formula & space group & case & functional & workfunction [eV] \\
\hline
Ni2AuIn & P6mm & (10-10) surface, 14.6 Å film & GGA-PBEsol & 4.56 \\